Simulation summary

Compound & Symmetry & System & Method & Remark & Result \\
\hline
MoSi2-type CuHf$_{2}$ & - & neutral Cu-on-Hf antisite, under -1% of biaxial strain in the (001) plane, 27-atom cell, Cu-rich & PET-OMat-S (machine-learned potential) & - & formation energy 0.90 eV \\
matlockite-type bismuth(III) oxyiodide & - & 2D sheet, 2 layers & PBE+D3 & - & ionization potential 6.27 eV \\
PbBr2 & Cmce & sheet, 1 layer & rev-vdW-DF2 & - & cleavage energy 0.16 J/m² \\
(110)-oriented elemental manganese surface & Fm$\bar{3}$m & 13.5 Å film & LDA & doubtful: it includes the strain energy of another functional's geometry & surface energy 3.48 J/m² \\
BiLaS$_{3}$ & P3m1 & - & PBE & - & volume 26.5 Å³ per atom \\
PbSnSi$_{3}$Ge$_{5}$ & Cm & - & PBE & - & volume 25.3 Å³ per atom \\
Ni$_{3}$Co$_{2}$Gd & Cmmm & - & PBEsol & not the ground state & mean distance from Ni to its 6 nearest neighbours 2.420 Å \\
ScAl2N3 & P63mc & Hg substituting for Sc, 1 in 6 & PBEsol & - & substitution energy 6.71 eV \\